Computed values

DFT-PBE gives MnFe2Pt (Pmm2) (-3% uniaxial strain along [010]) a net spin moment of 2.27 μ_B/atom. vdW-DF-cx predicts that Co4InBi (P-6m2) (under 6 GPa) has a net spin moment of 0.44 μ_B/atom. DFT-PBEsol predicts that MnSnTe3 (R3) has a net spin moment of 0.64 μ_B/atom. DFT-PBE predicts that Ca3Ni7Si4 (Pnnm) has a net spin moment of 0.00 μ_B/atom.